Compound; Case; Method; Remark; Minimum O–Al bond length [angstrom]; Longest O–Al bond length [angstrom]
hydroxylated α-Al2O3(0001), with 5.1 terminal OH and 5.1 bridging OH per nm²; "surface O atom (bonded to 3 Al; 2.4 Å below the adsorbate-free surface's top heavy atom) beside reacted HNMe2 (turned into C2H8N (with H from the slab, with no bond to the surface)), coverage 0.73 per nm²"; r2SCAN+rVV10; other products may be lower; 1.74; 1.87